1. amorphous GaZnO_x (Ga/Zn = 5/1), O atom (bonded to 3 Ga; 3.03 Å from the defect) at interstitial H (charge -1; as a hydroxyl; nearest metals Zn at 2.5 Å, Ga at 2.5 Å, Ga at 2.6 Å, Ga at 2.6 Å and Ga at 2.8 Å): DFT (r2SCAN) (remark: not checked against measurements; a learned potential made the glass; metals trap two of the electrons; without the cell's charged background, about 0.2 eV higher per unit of positive charge; with the core hole its sign may differ) initial-state O 1s binding-energy shift (relative to its element's mean in the defect-free film) -0.76 eV, initial-state O 1s binding-energy shift (relative to the same atom without the defect) -0.69 eV
2. amorphous Ga-Zn oxide (Ga:Zn = 1:1), O atom (bonded to 1 Ga and 3 Zn; 2.99 Å from the defect) at interstitial H (charge -1; as H on metal; nearest metals Zn at 1.6 Å, Zn at 1.8 Å, Ga at 2.9 Å, Zn at 3.2 Å and Zn at 3.3 Å): DFT (r2SCAN) (remark: not checked against measurements; a learned potential made the glass; usually not the lowest form at this charge; without the cell's charged background, about 0.2 eV higher per unit of positive charge; with the core hole its sign may differ) initial-state O 1s binding-energy shift (relative to its element's mean in the defect-free film) 0.03 eV, initial-state O 1s binding-energy shift (relative to the same atom without the defect) -0.12 eV
3. amorphous InGaO_x (In/Ga = 1/1), O atom (bonded to 3 In and 1 Ga; 3.58 Å from the defect) at interstitial H (charge +1; as a hydroxyl; nearest metals Ga at 2.4 Å, Ga at 2.5 Å, Ga at 2.5 Å, Ga at 2.6 Å and In at 3.2 Å): DFT (r2SCAN) (remark: not checked against measurements; a learned potential made the glass; without the cell's charged background, about 0.2 eV higher per unit of positive charge; with the core hole its sign may differ) initial-state O 1s binding-energy shift (relative to its element's mean in the defect-free film) -0.04 eV, initial-state O 1s binding-energy shift (relative to the same atom without the defect) -0.04 eV
4. In-Ga-Zn oxide (amorphous, 1:4:1 metal atomic ratio), O atom (bonded to 2 In and 2 Ga; to 1 In and 2 Ga without the defect; 2.99 Å from the defect) at interstitial H (charge -1; as a hydroxyl; nearest metals Ga at 2.4 Å, Ga at 2.7 Å, In at 2.8 Å, In at 3.0 Å and Ga at 3.1 Å): DFT (r2SCAN) (remark: not checked against measurements; a learned potential made the glass; metals trap two of the electrons, and in HSE06 such forms are almost never as stable as charge +1; without the cell's charged background, about 0.2 eV higher per unit of positive charge; with the core hole its sign may differ) initial-state O 1s binding-energy shift (relative to its element's mean in the defect-free film) -0.20 eV, initial-state O 1s binding-energy shift (relative to the same atom without the defect) 0.11 eV
5. In-Ga-Zn oxide (amorphous, 2:1:3 metal atomic ratio), O atom (bonded to 4 Zn; 2.80 Å from the defect) at an O vacancy (charge 0; the missing O was bonded to 1 In and 2 Zn; nearest metals Zn at 1.2 Å, In at 1.8 Å, Zn at 2.5 Å, Zn at 3.3 Å and Zn at 3.3 Å): DFT (r2SCAN) (remark: not checked against measurements; a learned potential made the glass; with the core hole its sign may differ) initial-state O 1s binding-energy shift (relative to its element's mean in the defect-free film) 0.33 eV, initial-state O 1s binding-energy shift (relative to the same atom without the defect) 0.38 eV
6. amorphous In-Zn oxide (In:Zn = 5:1), O atom (bonded to 2 In and 2 Zn; 2.67 Å from the defect) at interstitial H (charge -1; as H on metal; nearest metals In at 1.9 Å, In at 1.9 Å, In at 3.1 Å, In at 3.3 Å and Zn at 3.4 Å): DFT (r2SCAN) (remark: not checked against measurements; a learned potential made the glass; usually not the lowest form at this charge; without the cell's charged background, about 0.2 eV higher per unit of positive charge; with the core hole its sign may differ) initial-state O 1s binding-energy shift (relative to its element's mean in the defect-free film) 0.20 eV, initial-state O 1s binding-energy shift (relative to the same atom without the defect) -0.28 eV
7. amorphous InZnO_x (In/Zn = 2/1), O atom (bonded to 2 In and 1 Zn; to 2 In and 2 Zn without the defect; 3.11 Å from the defect) at an O vacancy (charge +2; the missing O was bonded to 3 In; nearest metals In at 2.3 Å, In at 2.3 Å, In at 2.4 Å, Zn at 3.1 Å and In at 3.6 Å): DFT (r2SCAN) (remark: not checked against measurements; a learned potential made the glass; without the cell's charged background, about 0.2 eV higher per unit of positive charge; with the core hole its sign may differ) initial-state O 1s binding-energy shift (relative to its element's mean in the defect-free film) -0.23 eV, initial-state O 1s binding-energy shift (relative to the same atom without the defect) -0.42 eV
8. In-Ga-Zn oxide (amorphous, 1:3:6 metal atomic ratio), O atom (bonded to 2 Ga and 2 Zn; to 2 Ga and 1 Zn without the defect; 3.98 Å from the defect) at an O vacancy holding two H (charge +2; as one H on metal and a hydroxyl; the missing O was bonded to 2 Ga and 1 Zn; nearest metals Ga at 1.8 Å, Ga at 1.9 Å, Zn at 2.6 Å, Zn at 3.2 Å and Ga at 3.4 Å): DFT (r2SCAN) (remark: not checked against measurements; a learned potential made the glass; without the cell's charged background, about 0.2 eV higher per unit of positive charge; with the core hole its sign may differ) initial-state O 1s binding-energy shift (relative to its element's mean in the defect-free film) 0.85 eV, initial-state O 1s binding-energy shift (relative to the same atom without the defect) 0.42 eV
9. amorphous InGaO_x (In/Ga = 1/2), O atom (bonded to 2 In and 1 Ga; 3.61 Å from the defect) at interstitial H (charge -1; as a hydroxyl; nearest metals In at 2.5 Å, In at 2.5 Å, Ga at 2.5 Å, Ga at 2.6 Å and In at 2.6 Å): DFT (r2SCAN) (remark: not checked against measurements; a learned potential made the glass; metals trap two of the electrons, and in HSE06 such forms are almost never as stable as charge +1; without the cell's charged background, about 0.2 eV higher per unit of positive charge; with the core hole its sign may differ) initial-state O 1s binding-energy shift (relative to its element's mean in the defect-free film) -0.18 eV, initial-state O 1s binding-energy shift (relative to the same atom without the defect) -0.01 eV
10. amorphous In-Ga-Zn oxide (In:Ga:Zn = 1:1:2), O atom (bonded to 2 In, 1 Ga and 1 Zn; 3.03 Å from the defect) at an O vacancy holding two H (charge +2; as one H on metal and a hydroxyl; the missing O was bonded to 1 In, 1 Ga and 2 Zn; nearest metals Zn at 2.0 Å, Zn at 2.0 Å, In at 2.2 Å, Ga at 2.4 Å and Zn at 3.4 Å): DFT (r2SCAN) (remark: not checked against measurements; a learned potential made the glass; without the cell's charged background, about 0.2 eV higher per unit of positive charge; with the core hole its sign may differ) initial-state O 1s binding-energy shift (relative to its element's mean in the defect-free film) 0.67 eV, initial-state O 1s binding-energy shift (relative to the same atom without the defect) 0.23 eV
11. In-Ga-Zn oxide (amorphous, 2:3:1 metal atomic ratio), O atom (bonded to 2 In and 1 Ga; 2.80 Å from the defect) at an O vacancy holding one H (charge +1; as H on metal; the missing O was bonded to 1 In, 1 Ga and 2 Zn; nearest metals Zn at 1.9 Å, Zn at 2.0 Å, Ga at 2.1 Å, In at 2.4 Å and In at 3.3 Å): DFT (r2SCAN) (remark: not checked against measurements; a learned potential made the glass; without the cell's charged background, about 0.2 eV higher per unit of positive charge; with the core hole its sign may differ) initial-state O 1s binding-energy shift (relative to its element's mean in the defect-free film) -0.22 eV, initial-state O 1s binding-energy shift (relative to the same atom without the defect) 0.16 eV
12. glassy Ga2O3, O atom (bonded to 3 Ga; to 2 Ga without the defect; 3.14 Å from the defect) at an O vacancy (charge 0; the missing O was bonded to 3 Ga; nearest metals Ga at 1.4 Å, Ga at 1.7 Å, Ga at 2.3 Å, Ga at 3.0 Å and Ga at 3.6 Å): DFT (r2SCAN) (remark: not checked against measurements; a learned potential made the glass; with the core hole its sign may differ) initial-state O 1s binding-energy shift (relative to its element's mean in the defect-free film) -0.58 eV, initial-state O 1s binding-energy shift (relative to the same atom without the defect) 0.17 eV
13. amorphous Ga-Zn oxide (Ga:Zn = 1:5), O atom (bonded to 1 Ga and 2 Zn; to 1 Ga and 3 Zn without the defect; 3.72 Å from the defect) at interstitial H (charge +1; as a hydroxyl; nearest metals Zn at 2.3 Å, Zn at 2.3 Å, Zn at 2.4 Å, Zn at 2.6 Å and Zn at 2.9 Å): DFT (r2SCAN) (remark: not checked against measurements; a learned potential made the glass; without the cell's charged background, about 0.2 eV higher per unit of positive charge; with the core hole its sign may differ) initial-state O 1s binding-energy shift (relative to its element's mean in the defect-free film) -0.22 eV, initial-state O 1s binding-energy shift (relative to the same atom without the defect) -0.09 eV
14. In-Ga-Zn oxide (amorphous, 5:1:6 metal atomic ratio), O atom (bonded to 2 In and 2 Zn; 2.64 Å from the defect) at an O vacancy (charge +2; the missing O was bonded to 1 In and 3 Zn; nearest metals Zn at 2.2 Å, In at 2.3 Å, Zn at 2.3 Å, Zn at 2.9 Å and Zn at 3.7 Å): DFT (r2SCAN) (remark: not checked against measurements; a learned potential made the glass; includes a lasting rearrangement of the glass; without the cell's charged background, about 0.2 eV higher per unit of positive charge; with the core hole its sign may differ) initial-state O 1s binding-energy shift (relative to its element's mean in the defect-free film) 0.36 eV, initial-state O 1s binding-energy shift (relative to the same atom without the defect) 0.42 eV
15. In-Ga-Zn oxide (amorphous, 1:1:4 metal atomic ratio), O atom (bonded to 2 In and 2 Zn; 3.79 Å from the defect) at interstitial H (charge -1; as a hydroxyl; nearest metals Ga at 2.5 Å, Zn at 2.6 Å, Zn at 2.6 Å, Zn at 2.9 Å and Ga at 2.9 Å): DFT (r2SCAN) (remark: not checked against measurements; a learned potential made the glass; it may ionize in a larger cell; metals trap two of the electrons, and in HSE06 such forms are almost never as stable as charge +1; without the cell's charged background, about 0.2 eV higher per unit of positive charge; with the core hole its sign may differ) initial-state O 1s binding-energy shift (relative to its element's mean in the defect-free film) 0.13 eV, initial-state O 1s binding-energy shift (relative to the same atom without the defect) 0.02 eV
16. In-Ga-Zn oxide (amorphous, 3:2:1 metal atomic ratio), O atom (bonded to 1 In, 1 Ga and 2 Zn; 2.75 Å from the defect) at interstitial H (charge -1; as H on metal; nearest metals Zn at 1.7 Å, Zn at 1.8 Å, Ga at 3.1 Å, Zn at 3.1 Å and Ga at 3.2 Å): DFT (r2SCAN) (remark: not checked against measurements; a learned potential made the glass; usually not the lowest form at this charge; without the cell's charged background, about 0.2 eV higher per unit of positive charge; with the core hole its sign may differ) initial-state O 1s binding-energy shift (relative to its element's mean in the defect-free film) 0.09 eV, initial-state O 1s binding-energy shift (relative to the same atom without the defect) -0.11 eV
17. glassy In2O3, O atom (bonded to 4 In; to 3 In without the defect; 3.97 Å from the defect) at interstitial H (charge -1; as a hydroxyl; nearest metals In at 2.4 Å, In at 2.5 Å, In at 2.7 Å, In at 2.9 Å and In at 2.9 Å): DFT (r2SCAN) (remark: not checked against measurements; a learned potential made the glass; it may ionize in a larger cell; metals trap two of the electrons, and in HSE06 such forms are almost never as stable as charge +1; includes a lasting rearrangement of the glass; without the cell's charged background, about 0.2 eV higher per unit of positive charge; with the core hole its sign may differ) initial-state O 1s binding-energy shift (relative to its element's mean in the defect-free film) 0.29 eV, initial-state O 1s binding-energy shift (relative to the same atom without the defect) 0.14 eV
18. In-Ga-Zn oxide (amorphous, 2:1:1 metal atomic ratio), interstitial H (charge -1; with two electrons trapped on metals): DFT (r2SCAN) (remark: not checked against measurements; a learned potential made the glass; without the cell's charged background, about 0.2 eV higher per unit of positive charge; with the core hole its sign may differ; most sites may ionize in a larger cell; some sites aren't minima in HSE06; most sites include a lasting rearrangement of the glass; most sites are probably less stable than at charge +1) initial-state O 1s binding-energy shift (averaged over the O other than a hydroxyl's within 4 Å of the defect, relative to the same atoms without it, mean over 33 sites) -0.07 eV, initial-state O 1s binding-energy shift (averaged over the O other than a hydroxyl's within 4 Å of the defect, relative to the same atoms without it, lowest of 33 sites) -0.29 eV, initial-state O 1s binding-energy shift (averaged over the O other than a hydroxyl's within 4 Å of the defect, relative to the same atoms without it, highest of 33 sites) 0.24 eV
19. amorphous InZnO_x (In/Zn = 1/2), O atom (of a hydroxyl; neighbours Zn at 1.93 Å (which has 4 O), Zn at 2.00 Å (5 O); H at 0.962 Å; 0.96 Å from the defect) at interstitial H (charge -1; as a hydroxyl; nearest metals Zn at 2.4 Å, Zn at 2.5 Å, In at 2.9 Å, Zn at 3.0 Å and In at 3.1 Å): DFT (r2SCAN) (remark: not checked against measurements; a learned potential made the glass; it may ionize in a larger cell; metals trap two of the electrons, and in HSE06 such forms are almost never as stable as charge +1; includes a lasting rearrangement of the glass; without the cell's charged background, about 0.2 eV higher per unit of positive charge; with the core hole its sign may differ) initial-state O 1s binding-energy shift (relative to its element's mean in the defect-free film) 0.44 eV, initial-state O 1s binding-energy shift (relative to the same atom without the defect) 0.57 eV
20. In-Ga-Zn oxide (amorphous, 1:2:1 metal atomic ratio), O atom (bonded to 1 In and 2 Ga; 3.76 Å from the defect) at interstitial H (charge +1; as a hydroxyl; nearest metals Ga at 2.5 Å, In at 2.7 Å, In at 3.0 Å, Zn at 3.0 Å and Ga at 3.1 Å): DFT (r2SCAN) (remark: not checked against measurements; a learned potential made the glass; without the cell's charged background, about 0.2 eV higher per unit of positive charge; with the core hole its sign may differ) initial-state O 1s binding-energy shift (relative to its element's mean in the defect-free film) 0.16 eV, initial-state O 1s binding-energy shift (relative to the same atom without the defect) 0.20 eV
21. amorphous InGaO_x (In/Ga = 2/1), O atom (bonded to 3 In and 1 Ga; 3.99 Å from the defect) at interstitial H (charge +1; as a hydroxyl; nearest metals In at 2.3 Å, In at 2.5 Å, In at 2.8 Å, In at 2.8 Å and In at 2.8 Å): DFT (r2SCAN) (remark: not checked against measurements; a learned potential made the glass; without the cell's charged background, about 0.2 eV higher per unit of positive charge; with the core hole its sign may differ) initial-state O 1s binding-energy shift (relative to its element's mean in the defect-free film) 0.09 eV, initial-state O 1s binding-energy shift (relative to the same atom without the defect) 0.06 eV
22. amorphous InGaO_x (In/Ga = 3/1), O atom (bonded to 4 In; 3.38 Å from the defect) at interstitial H (charge +1; as a hydroxyl; nearest metals Ga at 2.5 Å, In at 2.5 Å, In at 2.6 Å, In at 2.6 Å and In at 3.1 Å): DFT (r2SCAN) (remark: not checked against measurements; a learned potential made the glass; without the cell's charged background, about 0.2 eV higher per unit of positive charge; with the core hole its sign may differ) initial-state O 1s binding-energy shift (relative to its element's mean in the defect-free film) 0.15 eV, initial-state O 1s binding-energy shift (relative to the same atom without the defect) 0.01 eV
23. low-density non-crystalline InGaZnO4 (mass density 4.75 g/cm³), O atom (bonded to 1 Ga and 2 Zn; 3.98 Å from the defect) at interstitial H (charge -1; as a hydroxyl; nearest metals In at 2.5 Å, Zn at 2.7 Å, Zn at 2.7 Å, In at 3.6 Å and Ga at 3.6 Å): DFT (r2SCAN) (remark: not checked against measurements; a learned potential made the glass; metals trap two of the electrons, and in HSE06 such forms are almost never as stable as charge +1; without the cell's charged background, about 0.2 eV higher per unit of positive charge; with the core hole its sign may differ) initial-state O 1s binding-energy shift (relative to its element's mean in the defect-free film) -0.19 eV, initial-state O 1s binding-energy shift (relative to the same atom without the defect) -0.17 eV
24. In-Ga-Zn oxide (amorphous, 5:1:3 metal atomic ratio), O atom (bonded to 3 In and 1 Zn; 3.56 Å from the defect) at interstitial H (charge -1; as H on metal; nearest metals In at 2.0 Å, In at 2.0 Å, Zn at 2.6 Å, Zn at 3.0 Å and Ga at 3.2 Å): DFT (r2SCAN) (remark: not checked against measurements; a learned potential made the glass; usually not the lowest form at this charge; without the cell's charged background, about 0.2 eV higher per unit of positive charge; with the core hole its sign may differ) initial-state O 1s binding-energy shift (relative to its element's mean in the defect-free film) -0.09 eV, initial-state O 1s binding-energy shift (relative to the same atom without the defect) -0.04 eV
25. amorphous GaZnO_x (Ga/Zn = 2/1), O atom (bonded to 2 Ga and 1 Zn; 2.83 Å from the defect) at interstitial H (charge -1; as H on metal; nearest metals Ga at 1.6 Å, Ga at 2.7 Å, Zn at 3.0 Å, Zn at 3.0 Å and Ga at 3.1 Å): DFT (r2SCAN) (remark: not checked against measurements; a learned potential made the glass; usually not the lowest form at this charge; without the cell's charged background, about 0.2 eV higher per unit of positive charge; with the core hole its sign may differ) initial-state O 1s binding-energy shift (relative to its element's mean in the defect-free film) 0.14 eV, initial-state O 1s binding-energy shift (relative to the same atom without the defect) -0.04 eV
26. amorphous In-Zn oxide (In:Zn = 1:5), O atom (bonded to 3 Zn; to 4 Zn without the defect; 2.48 Å from the defect) at interstitial H (charge +1; as a hydroxyl; nearest metals Zn at 2.2 Å, Zn at 2.3 Å, Zn at 2.5 Å, Zn at 2.8 Å and Zn at 2.9 Å): DFT (r2SCAN) (remark: not checked against measurements; a learned potential made the glass; without the cell's charged background, about 0.2 eV higher per unit of positive charge; with the core hole its sign may differ) initial-state O 1s binding-energy shift (relative to its element's mean in the defect-free film) -0.71 eV, initial-state O 1s binding-energy shift (relative to the same atom without the defect) -0.09 eV
27. amorphous InGaO_x (In/Ga = 1/5), O atom (neighbours Ga at 1.87 Å (which has 4 O), Ga at 1.91 Å (3 O), In at 2.20 Å (6 O); 1.95 Å from the defect) at an O vacancy holding one H (charge -1; as H on metal; the missing O was bonded to 3 Ga; nearest metals Ga at 1.6 Å, Ga at 1.8 Å, Ga at 2.5 Å, Ga at 3.4 Å and Ga at 3.6 Å): DFT (r2SCAN) (remark: not checked against measurements; a learned potential made the glass; metals trap two of the electrons, and in HSE06 such forms are almost never as stable as charge +1; without the cell's charged background, about 0.2 eV higher per unit of positive charge; with the core hole its sign may differ) initial-state O 1s binding-energy shift (relative to its element's mean in the defect-free film) -0.67 eV, initial-state O 1s binding-energy shift (relative to the same atom without the defect) -0.66 eV
28. amorphous InZnO_x (In/Zn = 1/1), O atom (bonded to 2 In and 2 Zn; 3.98 Å from the defect) at interstitial H (charge -1; as H on metal; nearest metals In at 1.8 Å, Zn at 2.6 Å, In at 3.1 Å, Zn at 3.1 Å and Zn at 3.1 Å): DFT (r2SCAN) (remark: not checked against measurements; a learned potential made the glass; usually not the lowest form at this charge; without the cell's charged background, about 0.2 eV higher per unit of positive charge; with the core hole its sign may differ) initial-state O 1s binding-energy shift (relative to its element's mean in the defect-free film) 0.04 eV, initial-state O 1s binding-energy shift (relative to the same atom without the defect) 0.00 eV
29. In-Ga-Zn oxide (amorphous, 4:1:1 metal atomic ratio), O atom (bonded to 4 In; 2.85 Å from the defect) at an O vacancy holding one H (charge +1; as H on metal; the missing O was bonded to 3 In; nearest metals In at 2.1 Å, In at 2.3 Å, In at 2.5 Å, In at 3.1 Å and In at 3.2 Å): DFT (r2SCAN) (remark: not checked against measurements; a learned potential made the glass; without the cell's charged background, about 0.2 eV higher per unit of positive charge; with the core hole its sign may differ) initial-state O 1s binding-energy shift (relative to its element's mean in the defect-free film) 0.27 eV, initial-state O 1s binding-energy shift (relative to the same atom without the defect) 0.14 eV
30. In-Ga-Zn oxide (amorphous, 3:1:2 metal atomic ratio), O atom (bonded to 4 In; 3.40 Å from the defect) at an O vacancy with one H 2.3 Å away (charge -1; as H on metal; the missing O was bonded to 3 In and 1 Ga; the metals nearest to the vacant site are Ga at 1.8 Å, In at 2.1 Å, In at 2.3 Å, In at 2.7 Å and Zn at 3.0 Å): DFT (r2SCAN) (remark: not checked against measurements; a learned potential made the glass; the structure isn't a minimum in HSE06; it may ionize in a larger cell; metals trap two of the electrons, and in HSE06 such forms are almost never as stable as charge +1; without the cell's charged background, about 0.2 eV higher per unit of positive charge; with the core hole its sign may differ) initial-state O 1s binding-energy shift (relative to its element's mean in the defect-free film) 0.14 eV, initial-state O 1s binding-energy shift (relative to the same atom without the defect) 0.21 eV
31. In-Ga-Zn oxide (amorphous, 2:2:1 metal atomic ratio), O atom (bonded to 1 In and 2 Ga; 2.16 Å from the defect) at interstitial H (charge -1; as a hydroxyl; nearest metals In at 2.6 Å, Ga at 2.7 Å, In at 2.8 Å, Ga at 2.8 Å and In at 2.8 Å): DFT (r2SCAN) (remark: not checked against measurements; a learned potential made the glass; metals trap two of the electrons, and in HSE06 such forms are almost never as stable as charge +1; includes a lasting rearrangement of the glass; without the cell's charged background, about 0.2 eV higher per unit of positive charge; with the core hole its sign may differ) initial-state O 1s binding-energy shift (relative to its element's mean in the defect-free film) -0.05 eV, initial-state O 1s binding-energy shift (relative to the same atom without the defect) 0.12 eV
32. amorphous Ga-Zn oxide (Ga:Zn = 1:2), O atom (bonded to 4 Zn; 3.02 Å from the defect) at an O vacancy with one H 3.9 Å away (charge -1; as H on metal; the missing O was bonded to 4 Zn; the metals nearest to the vacant site are Zn at 1.6 Å, Zn at 1.8 Å, Zn at 1.9 Å, Zn at 2.1 Å and Zn at 2.9 Å): DFT (r2SCAN) (remark: not checked against measurements; a learned potential made the glass; it may ionize in a larger cell; metals trap two of the electrons, and in HSE06 such forms are almost never as stable as charge +1; without the cell's charged background, about 0.2 eV higher per unit of positive charge; with the core hole its sign may differ) initial-state O 1s binding-energy shift (relative to its element's mean in the defect-free film) -0.44 eV, initial-state O 1s binding-energy shift (relative to the same atom without the defect) -0.11 eV